{"compound": "amorphous GeO2", "system": "reaction Ge-O + NH3 → Ge-NH2 + H-O of one molecule with one Ge-O bond, at one 1.76 Å bond picked as typical, with the attacked Ge bonded to O at 1.74, O at 1.75, O at 1.76 and O at 1.77 Å, and the leaving O to 2 Ge at an angle of 126° to the bond, in the product", "method": "r²SCAN+rVV10", "remark": "a learned potential made the glass; other bonds change too; the attacked bond doesn't fully break", "partial charge of the attacked germanium from Bader analysis [e]": 2.50, "atoms-in-molecules (AIM) net charge of the leaving oxygen [e]": -1.29, "QTAIM charge of the molecule's N atom [e]": -1.38, "Bader charge of the transferred hydrogen [e]": 0.68}